AuSbS2 (space group P-1) / PBEsol+D3(BJ) (remark: doubtful) / conduction-band effective mass 0.35 m_0
KLiB2O4 (space group I-4) / r²SCAN / volume 9 Å^3/atom
NiAs-type titanium monoselenide, +2% (11-20) biaxial strain / r²SCAN / cell length a 3.464 Å / unit-cell parameter c 6.881 Å / crystal density 6.004 g/cm3 / mean nearest-neighbour distance 2.618 Å / smallest first-neighbour distance of titanium 2.618 Å / longest Ti bond length in the first coordination shell 2.637 Å [expt.: unstrained TiSe (NiAs type, P63/mmc): a = 3.572, c = 6.205 Å (298 K)]
Ba3CaFe2O9 (space group P-3m1) / r²SCAN (remark: not the ground state) / crystal density 5.964 g/cm3 / mean nearest-neighbour distance 2.061 Å / cell length a 5.679 Å / unit-cell parameter c 7.055 Å / average bond length from Fe to its 6 closest atoms 1.898 Å
Rb<sub>3</sub>WO<sub>3</sub>F<sub>3</sub> (space group R3, #146) / r²SCAN / lowest optical-branch frequency at the BZ center (negative for an imaginary mode) 53.49 cm⁻¹ / average ε<sub>∞</sub> 2.410 / direction-averaged n(0) 1.552 / birefringence n<sub>∥</sub> − n<sub>⊥</sub> relative to the optic axis -0.058
CdZn<sub>3</sub>Se<sub>3</sub>Te (space group Cm, #8) / PET-OMAD-S (machine-learned potential) / volume 25 Å^3/atom
BaAu<sub>2</sub>HfSe<sub>3</sub>S (space group P1, #1) / MACE-MPA-0 (machine-learned potential) (remark: doubtful: it relaxed to a cell whose proportions differ from the given one's by over 8%) / lowest optical-branch frequency at the BZ center (negative for an imaginary mode) 30.96 cm⁻¹
ordered ZrS<sub>1.5</sub>Se<sub>0.5</sub> (space group C2/m, #12) / HSE06+D3(BJ) / heat of formation -1.8 eV atom⁻¹
GaAl<sub>3</sub>PSb<sub>3</sub> (space group R3m, #160) / PET-MAD-S 1.6 (machine-learned potential) / polycrystalline shear modulus in the Voigt-Reuss-Hill approximation 29.95 GPa / Young's modulus (Voigt–Reuss–Hill average) 75.78 GPa / C<sub>11</sub> 95.21 GPa / C<sub>12</sub> 33.45 GPa / C<sub>13</sub> 28.24 GPa / C<sub>33</sub> 114.8 GPa
magnetite (ferrosoferric oxide), +3% [001] uniaxial strain / r²SCAN / total magnetic moment per atom 2.0 μB per atom [expt.: unstrained Fe3O4 (Fd-3m): saturation moment per atom = 0.586 μB (approximate)]
Ta<sub>2</sub>NbV<sub>3</sub> (space group R-3m, #166) / PET-OMAD-S (machine-learned potential) / volume 15 Å^3/atom
Zr<sub>4</sub>S<sub>2</sub>Se<sub>5</sub>Te (space group P3m1, #156), cell parameters taken from Sn<sub>4</sub>S<sub>2</sub>Se<sub>5</sub>Te / optB88-vdW / calculated band gap E<sub>g</sub> 0.0 eV
Cd<sub>4</sub>SSe<sub>2</sub>Te (space group P3m1, #156) / r²SCAN / conduction-band effective mass 0.10 m_0
Sc<sub>2</sub>MoZn<sub>5</sub> (space group I4mm, #107) / PET-OMat-S (machine-learned potential) / C<sub>44</sub> 64.31 GPa / ν (Hill average) 0.333
V<sub>2</sub>Mn<sub>3</sub> (space group I4/mmm, #139) / r²SCAN (remark: doubtful: a missing or small moment may come from starting with too little spin, or none) / average DOS within approximately ±0.2 eV of the Fermi level 0.957 states/eV per atom
B1 tantalum monocarbide, -1.5% (110) biaxial strain / LDA (VWN) / average DOS within approximately ±0.2 eV of the Fermi level 0.311 states/eV per atom / average v<sub>F</sub> 9.444 10⁵ m/s